Calculated properties

| Compound | Space group | System | Functional | Remark | Result |
|---|---|---|---|---|---|
| surface reaction Hacac(ads) → acac(ads) + H(ads) on Co(0001) | - | Hacac: acetylacetone (enol), acac: acetylacetonate | RPBE//rev-vdW-DF2 | - | ETS − E(gas-phase reactant) 1.57 eV |
| Ru segregant at the O-terminated Cu(111)/SiO2(0001) coincidence interface (SiO2 as α-quartz) | - | one solute atom per 0.66 nm², matched at 4:1 surface cells, rotated by 0°, SiO2 strained by 2.8% and 2.8% | RPBE | not checked against measurements; an idealized interface, with no sites tried inside the SiO2 | minimum segregation energy over all sites, relative to a substitutional site in bulk Cu (negative if bound) -0.08 eV |
| C_O in the TaN(001)/a-HfO2/TaN(001) stack with 4.8 excess O per nm² | - | 2.0 Å from the electrode's outer plane at interface 1, at a site bonded to 2 Hf + 1 Ta, 8.0×10¹³ per cm² | DFT-r2SCAN | one site in one model; not checked against measurements | formation energy for an electron chemical potential equal to the electrode Fermi level, using graphite and gas-phase O2 molecules as references 5.71 eV |
| NaNbO3 perovskite | - | stress-free, space group R3c, pseudocubic axes a ≤ b ≤ c | DFT-PBEsol | the same calculation in PBEsol on the r2SCAN+rVV10 structure missed its lab check; functionals give different space groups | ε∞,aa 5.39; high-frequency dielectric constant along b 5.40; high-frequency dielectric constant along c 5.40 |
| unsupported (100) nanosheet comprising 6 cationic layers of orthorhombic Pca21-HfO2 | - | polar axis c, at -3% biaxial strain, bare | HSE06 on r2SCAN+rVV10 geometries | not checked against measurements; the k-mesh can miss a band edge | energy from the valence band maximum to the vacuum level (average of both surfaces) 8.71 eV; mean of the top- and bottom-surface EAs 3.13 eV; computed bandgap energy (counting any surface states) 5.58 eV |
| ScCl3 + N2H4 → Sc(NH2NH)Cl2 + HCl (gas-phase protonolysis) | - | - | PBE0-D3(BJ)//ωB97X-D3(BJ) | the same calculation in ωB97M-V missed its lab check on transition metals' reaction enthalpies | ΔrH(298 K) 23.1 kJ mol⁻¹ |
| Si (silicon) | - | In-vacancy complex (In_{Si}–V_{Si}), in the lowest form on its migration path | DFT-HSE06 | the same calculation in r2SCAN missed its lab check | relaxation volume ΔV_rel of the 0 charge state -12.0 Å³ |
| dissociation of FeF(CO)4⁻ into Fe(CO)4⁻ and F in the gas phase | - | - | ωB97M-V//ωB97X-D3(BJ) | not checked against measurements; far from the other functionals; the double hybrid and the other functionals disagree | dissociation energy D_0 4.08 eV |
| the reaction CH3NC(CH2)NCH3* → CH3NCNCH3* + CH2* on Si-terminated CoSi2(111) precovered with 16.1 Si per nm² | - | 1.12 nm² cell | harmonic transition-state theory on rev-vdW-DF2 | this method missed its lab check on clean surfaces' barriers; the barrier may be too high, as the path starts above the reactants' lowest state; the surface itself rearranges | log10 kf(200 °C) in s⁻¹ -6.0; log10 kf(300 °C) in s⁻¹ -2.5; log10 kf(400 °C) in s⁻¹ 0.0; log10 of the reverse reaction rate per site in s⁻¹ at unit coverages and 300 °C 6.0 |
| aqueous reaction Si(NHSiH3)2(OH)-NHSiH3 + HF + H3PO4 (Si–N cleavage, silicon nitride cluster model) | - | 3 further explicit waters, etchant at 1 mol/L, its parts already together, associative path | PBE0-D3(BJ)/SMD//B3LYP-D4 | this method missed its lab check | Gibbs free energy of the reactant complex relative to the separated reactants at 25 °C 18.6 kJ mol⁻¹; activation free energy from the separated reactants to the first transition state (Si–O bond formation) at 25 °C 50.4 kJ mol⁻¹; Gibbs free energy of the first intermediate (adduct) relative to the separated reactants at 25 °C 17.5 kJ mol⁻¹; ΔG of TS2 vs. separated reactants (H transfer, 25 °C) 23.2 kJ mol⁻¹; G(INT2, adduct) − G(separated reactants) at 25 °C 15.3 kJ mol⁻¹; relative Gibbs energy of transition state 3 (Si-F formation and 2 H transfers, separated reactants = 0, 25 °C) 35.9 kJ mol⁻¹ |
| amorphous Ga-Zn oxide (Ga:Zn = 1:1) | - | O atom (neighbours Ga at 1.86 Å (which has 3 O), Zn at 1.90 Å (4 O), Zn at 1.94 Å (5 O); 2.87 Å from the defect) at an O vacancy (charge +1; the missing O was bonded to 2 Ga and 1 Zn; nearest metals Ga at 1.6 Å, Zn at 2.6 Å, Ga at 2.7 Å, Ga at 3.1 Å and Zn at 3.2 Å) | DFT-r2SCAN | not checked against measurements; a learned potential made the glass; this form is never the stable one in HSE06 | ¹⁷O a_iso -64.8 MHz; smallest-magnitude principal value of the ¹⁷O hyperfine tensor -53.0 MHz; principal ¹⁷O HFCC (middle in magnitude) -53.2 MHz; ¹⁷O hyperfine principal value (largest in magnitude) -88.0 MHz |
| gaseous GeF2⁻ | - | doublet, anion of: difluorogermylene | ωB97X-D3(BJ) | - | ZPE correction 0.080 eV |
| dissociation step *BH2OH → *BH2 + *OH on the (321) facet of Mo | - | - | harmonic transition-state theory on rev-vdW-DF2 | this method missed its lab check on barriers | log10 kf(200 °C) in s⁻¹ 10.2; log10 kf(300 °C) in s⁻¹ 10.7; log10 kf(400 °C) in s⁻¹ 11.1; log10 of the reverse reaction rate per site in s⁻¹ at unit coverages and 300 °C 0.9; log10 of the reactive sticking probability at 300 °C 0.0 |
| RuCpEt(CO)2 adsorbed on bare Cu(111) | - | coverage 1.14 per nm², intact | r2SCAN+rVV10 | - | shortest H_ads–Cu_surf bond distance 1.99 Å; largest change in d(C–H) from the free to the adsorbed molecule 0.022 Å; largest change in d(Ru–C) from the free to the adsorbed molecule -0.011 Å |
| β-silicon nitride | P6_3/m | interstitial Au (Au_{i}), charge -2, spin 1/2, about Cs symmetry, nucleus: Si with 5 N at 1.73 to 2.05 Å, 3.58 Å from the atom with the most spin | DFT-HSE06 | this charge is never the stable one | spin density integrated over the atom's Voronoi cell 0.012 electrons; s contribution to the site's PAW-sphere spin magnetisation 0.001 electrons; net p-electron spin within the atom's projector augmented-wave sphere 0.005 electrons; Nd↑ − Nd↓ in the atom's PAW sphere 0.003 electrons |
| t-Hf0.5Zr0.5O2 (space group P42/nmc) with 3.12% Si on cation sites and 1.56% uncompensated V_O per O site | - | stress-free, one quasi-random Zr16Hf15SiO63 cell | DFT-r2SCAN | not checked against measurements | minimum pseudocubic lattice parameter 5.066 Å; intermediate edge length of the pseudocubic cell 5.069 Å; length of the longest pseudocubic cell edge 5.207 Å |
| bare, unpassivated (110) RuAl | - | surface Ru atom (bonded to 6 Al and 4 Ru, and to O of the adsorbate; 0.1 Å above the adsorbate-free surface's top heavy atom) beside intact adsorbed iPrOH, coverage 1.00 per nm² | PBEsol ΔSCF on r2SCAN+rVV10 geometries | its lab check passed, but had no case like this | ΔBE(Ru 3d5/2) vs. the substrate peak 0.13 eV |
| TaN (tantalum nitride) | P-6m2 | isolated [0001] wire in vacuum, 1.07 nm in diameter,, 24 atoms per repeat, as Ta12N12 | DFT-r2SCAN | - | proportion of bulk bonds up to 2.67 Å long missing from the unrelaxed as-cut structure 17 %; fraction of atoms with CN < CN_bulk in the ideal bulk-truncated structure 50 % |
| layered hexagonal AlN co-doped with 12.5 cat% Mg and 12.5 cat% Sn, held flat | - | stress-free, one quasi-random Al36Mg6Sn6N48 cell | r2SCAN+rVV10 | not checked against measurements | energy referenced to the wurtzite polymorph 213.9 meV per formula unit |
| otherwise clean Si0.5Ge0.5(001)-(2×1) coherently strained to Si (−2.0% strain) | - | reaction BH2* → BH* + H* (decomposition of an adsorbed fragment; the group's H moves to a surface Si atom that is three or more bonds from its site, and its B atom bonds to a surface Si atom that is two bonds from its site) at the two atoms of one dimer (Si-BH2 and Si-H), 2.36 nm² cell | r2SCAN+rVV10 | one random arrangement of the alloy; the surface rearranged as it relaxed | ZPE correction to the barrier -0.13 eV |
| amorphous In-Ga-Zn-O (In:Ga:Zn = 2:2:1) | - | In atom (bonded to 6 O at 2.10 to 2.33 Å), defect-free, quenched sample 3 | HSE06 on r2SCAN geometries | such values missed their lab check, which had only other elements; a learned potential made the glass | ¹¹⁵In C_Q -158 MHz |
| amorphous In-Ga-Zn oxide (In:Ga:Zn = 10:1:1) | - | In atom (neighbours O at 2.01, 2.10, 2.11 and 2.20 Å; H at 1.99 Å; nearest metal In at 3.06 Å; 1.99 Å from the defect) at an O vacancy holding two H (charge +2; as one H on metal and a hydroxyl; the missing O was bonded to 4 In; nearest metals In at 2.1 Å, In at 2.2 Å, In at 2.3 Å, In at 2.3 Å and In at 3.4 Å) | LAK ΔSCF on r2SCAN geometries | not checked against measurements; a learned potential made the glass; without the cell's charged background, about 0.2 eV higher per unit of positive charge | XPS chemical shift ΔEb of the In 3d level relative to its mean in the defect-free film 0.25 eV |
| Al2O3 (alumina) | - | aluminum recoil atom, corundum structure, bonded to 6 O, 190-atom cell at 0 K, kicked along [1 -0.81 -0.19 -0.49], 39° from pointing at a bonded neighbour, on a line that passes 0.7 Å from the Al atom 3.1 Å ahead, one trajectory after a recoil of 56.3 eV | DFT-r2SCAN | not checked against measurements | trajectory maximum of E_pot − E_pot(perfect crystal) 38.43 eV |
| the gas-phase dissociative electron attachment e⁻ + MnOBr → MnO⁻ + Br | - | - | B2GP-PLYP-D3(BJ)//ωB97X-D3(BJ) | not checked against measurements; spin-contaminated | reaction threshold energy from thermochemistry at 0 K 1.83 eV |